Simulation summary

- amorphous InGaZnO4, O atom (bonded to 1 In, 2 Ga and 1 Zn; 2.78 Å from the defect) at an O vacancy holding one H (charge -1; as H on metal; the missing O was bonded to 2 In, 1 Ga and 1 Zn; nearest metals Zn at 1.6 Å, Ga at 2.2 Å, In at 2.4 Å, Ga at 3.1 Å and In at 3.3 Å): LAK on r2SCAN geometries (remark: such values missed their lab check; a learned potential made the glass; metals trap two of the electrons, and in HSE06 such forms are almost never as stable as charge +1) C_Q (e²qQ/h) of ¹⁷O 2.47 MHz